First-principles data

HSE gives delafossite CuInO2 [R-3m] a compression modulus of 139 GPa.
GGA-PBEsol gives the (110) surface of MoMnIrSi [F-43m] (4.2 Å film) (remark: doubtful) a specific surface energy of 2.46 J/m^2.
r²SCAN gives Ti2CrIr [Fm-3m, #225] a mean atomic volume of 14.4 Å³ per atom.
GGA-PBEsol predicts that Tl substituting for In (site 1 of 2) in MgRh4In3 [I4/mmm] (8.33% Tl) has a density of electronic states g(E) within roughly 0.4 eV on either side of the Fermi level of 0.274 states/eV per atom.